compound; symmetry; case; method; remark; result; measured
Si7C; P-43m; +3% uniaxial strain along [001]; LAK; -; average DOS within approximately ±0.2 eV of the Fermi level 0.015 states/eV per atom; -
MoSSe; -; 2D sheet; PBE; doubtful; ionisation energy 5.90 eV; -
HgZn3S4; P-4m2; -2.4% biaxial strain in the (001) plane; PBEsol; -; volume per atom 20.2 Å³/atom; -
clausthalite (lead selenide); -; biaxially strained by +1.6% in the (110) plane, cell otherwise fixed; LDA; doubtful: the gap is so narrow that the bands may be crossed or inverted; theoretical smallest direct gap 0.108 eV; unstrained PbSe (rocksalt, Fm-3m): smallest direct gap 0.29 eV (300 K)
rock-salt zinc sulphide; -; -; PBE; -; "crystallographic density Dx 4.862 g/cm3; avg. NN distance rNN 2.553 Å; cell parameter a 5.106 Å; average of the 6 shortest interatomic distances from the Zn site 2.553 Å"; ZnS (α (hexagonal), P63mc): density 4.09 g/cm³ (theoretical density)
ordered W₀.₂₅Mo₀.₇₅Se₂; Pmm2, #25; -; PBE+D3(BJ); -; "cell parameter a 3.276 Å; lattice constant b 12.72 Å; cell length c 5.675 Å; crystallographic density Dx 7.745 g/cm3; avg. NN distance rNN 2.527 Å; d_min(W–first shell) 2.527 Å"; -
SrCaFe₂O₆; P4/mmm, #123; -; PBE; -; volume per atom 11.1 Å³/atom; -
TiSiC₂; P6₃mc, #186; -; LDA; -; hole effective mass (harmonic mean over directions) 0.616 m0; -